First-principles data

## amorphous In-Ga-Zn oxide (In:Ga:Zn = 2:2:1), O atom (bonded to 3 In; 3.49 Å from the defect) at interstitial H (charge -1; as a hydroxyl; nearest metals In at 2.5 Å, Zn at 2.5 Å, In at 2.9 Å, Zn at 3.0 Å and In at 3.2 Å)
r²SCAN results
remark: such values missed their lab check; a learned potential made the glass; metals trap two of the electrons, and in HSE06 such forms are almost never as stable as charge +1; includes a lasting rearrangement of the glass
¹⁷O quadrupolar coupling constant C_Q: 5.50 MHz
quadrupolar asymmetry parameter η_Q: 0.11

## ring-C6 adsorbed on Si-terminated NbSi2(10-12), ring-C6: a ring of bare carbon atoms
rev-vdW-DF2 results
remark: this method missed its lab check; the surface itself rearranges
ΔE_f [CH₄(g)/H₂(g) reference]: 9.71 eV

## gaseous Al(tBu)Cl2, name: (tert-butyl)dichloroaluminium
ωB97M-V//ωB97X-D3(BJ) results
C 2p AO contribution to the ionized MO (vertical ionization): 55 %
H 1s AO contribution to the ionized MO (vertical ionization): 18 %
Cl 3p AO contribution to the ionized MO (vertical ionization): 12 %
Al 3s AO contribution to the ionized MO (vertical ionization): 7 %
Al 3p AO contribution to the ionized MO (vertical ionization): 4 %
RMS radius of the orbital vacated by vertical ionization: 1.9 angstrom

## (2×1) phase of Cl-covered Ge(001), neutral Sb atom on Ge's site, 1.28 nm² supercell
RPBE//r2SCAN+rVV10 results
remark: r2SCAN+rVV10 missed its lab check
segregation energy from layer 9 to layer 6, negative if favorable: -0.10 eV
segregation energy from the ninth atomic layer to the top atomic layer, with that site's Cl gone to the gas as ½ Cl2 (negative if favourable): -0.06 eV

## Pca2₁ Hf₀.₅Zr₀.₅O₂ with 6.25% La on cation sites, compensated by vacancies on 1.56% of O sites, (001) film, 0% biaxial strain, Hf₁₅Zr₁₅La₂O₆₃ SQS cell, single domain, axis 1 = long axis, axis 3 ∥ P (fluorite reference)
LDA results
remark: not checked against measurements
stiffness coefficient C11: 379 GPa
stiffness coefficient C22: 370 GPa
stiffness coefficient C33: 364 GPa
stiffness coefficient C23: 130 GPa
stiffness coefficient C13: 127 GPa
stiffness coefficient C12: 155 GPa

## O₄SiZr [I4₁/amd, #141], substitutional nitrogen impurity at the oxygen site, charge 0, spin 1/2, about Cs symmetry, nucleus: O with 1 Si at 1.62 Å and 2 Zr at 2.13 to 2.27 Å, 2.81 Å from the atom with the most spin, mean of 2 alike
DD-PBE0 on HSE06 geometries results
a_iso(¹⁷O): -2.36 MHz
uniaxial hyperfine constant b of the oxygen-17 nucleus (A∥ = a + 2b): -2.63 MHz
Voronoi atomic spin population ρ: 0.013 electrons

## the reaction cyclo[CCH(O)CHCHCHCH]* + O* → cyclo[CCCH(O)CHCHCH]* + OH* on Ru(10-11)
rev-vdW-DF2 results
remark: not checked against measurements
surface reaction energy ΔE, each adsorbate in its own cell: 0.55 eV

## Si at the Σ3 (111)[1-10] symmetric tilt grain boundary (coherent twin) in fcc Ir, substituting for Ir, 3.12 solute atoms per nm²
LAK + Landauer transport results
remark: the same calculation in r2SCAN missed its lab check on pure metals' clean boundaries; may not be converged
additional specific resistance due to the solute: 0.319 fΩ m²
specific resistance (resistance × area): 0.419 fΩ m²
average reflection probability R: 43.7 %
Landauer G/A: 1.044 ×10¹⁵ S/m²

## w-GaN:Gd with Gd at 41.7% of cation sites, cell and ions relaxed to zero stress, single Ga₂₈Gd₂₀N₄₈ SQS cell
LDA results
remark: not checked against measurements
kt2 (electromechanical coupling): 10.0 %

## polar orthorhombic ZrO₂ (space group Pca2_1) with 6.25% of the cations replaced by La and 6.25% by Nb, (001) film, biaxial strain ε = 0%, one quasi-random cation arrangement in a Zr₂₈La₂Nb₂O₆₄ cell
r²SCAN results
remark: not checked against measurements
a-axis length: 5.312 angstrom
unit-cell edge b: 5.108 angstrom
c-axis length: 5.132 angstrom

## F_O in amorphous In-Zn oxide (In:Zn = 2:1), O site, pre-defect bonds 1.89/1.98 Å to Zn and 2.15/2.18 Å to In, E_F = E_C, vs. ½F₂ and ½O₂
r²SCAN results
remark: a learned potential made the glass; not checked against measurements; one site in one model
energy of formation for charge state +1: -1.37 eV

## a-Al₂O₃ with an OH site density of 7.2 sites/nm², reaction SiMe3(NEt2) → SiMe3* + NEt2* (SiMe3(NEt2) = (diethylamino)trimethylsilane), surface cell area 1.11 nm²
rev-vdW-DF2//r2SCAN+rVV10 results
remark: not checked against measurements; one patch of a glass that a learned potential made; the slab has a lower form
E(adsorbed products) − E(separated reactants), with the surface annealed: -0.77 eV

## unsaturated bond on a C atom bonded to three Si atoms, close to the interface of SiO₂ on the polar faces of 4H-SiC, model 3, d = 0.9 Å into 4H-SiC, interface 2: SiO₂/C-face 4H-SiC(0001̄)
HSE06 results
remark: one site in one model; this method failed its lab check
effective correlation energy U_eff at charge state 0: 1.96 eV

## hydroxylated monoclinic ZrO2(-111), with 4.5 bridging OH per nm², reaction [C4H10O3P]H* + Hf(NMe2)4 → [C4H10O3P]Hf(NMe2)3* + HNMe2 (Hf(NMe2)4 = tetrakis(dimethylamido)hafnium) at a full inhibitor layer of butylphosphonic acid (bound by BuPO3H2 + OH* → PC4H10O3* + H2O; 4.5 per nm²), less one molecule per cell,, 1.33 nm² cell
rev-vdW-DF2//r2SCAN+rVV10 results
remark: not checked against measurements; a chelated product may be lower; the reference layer relaxed to a lower form
reaction energy with the products still adsorbed, referenced to the separated reactants: -1.60 eV
net reaction energy with reactants and products at infinite separation: -0.89 eV

## As substituting for one Ni atom at a depth of 1.7 Å in Ni/Si-terminated NiSi(111), lattice parameters b < a < c
RPBE on rescaled rev-vdW-DF2 geometries results
remark: the same calculation in rev-vdW-DF2 missed its lab check on pure metals; metastable, as the impurity lies over 1 eV lower away from the site; reference state: metastable, as a structure with a displaced host atom lies over 1 eV lower
segregation energy E_seg with respect to the same type of site at a depth of 4.0 Å (negative if this site is favoured): -0.60 eV

## Al(CH₃)F₂ on Al/Ir-terminated IrAl(110)
r2SCAN+rVV10//rev-vdW-DF2 results
remark: the same calculation in rev-vdW-DF2 missed its lab check on binding energies
harmonic Gibbs free energy of adsorption at 10 Pa and 200 °C: -0.94 eV
harmonic Gibbs free energy of adsorption at 10 Pa and 300 °C: -0.66 eV
harmonic Gibbs free energy of adsorption at 10 Pa and 400 °C: -0.39 eV